Simulation summary

Calculations on tetragonal HfTi2CN2 in I4/mmm, #139 with PET-OMat-S (machine-learned potential) yield an E_form of -1.5 eV/atom.
Calculations on InGa2Sb3 in P3m1 with PET-MAD-S 1.6+D3(BJ) (machine-learned potential) yield an E_form of -0.2 eV/atom.
With MACE-MPA-0 (machine-learned potential), we obtain for hexagonal NbSiC2 in P63mc, #186 an E_form of 0.0 eV/atom.
Calculations on monoclinic CdPb5Te6 in C2/m, #12 with PET-MAD-S 1.6 (machine-learned potential) yield an E_form of -0.5 eV/atom.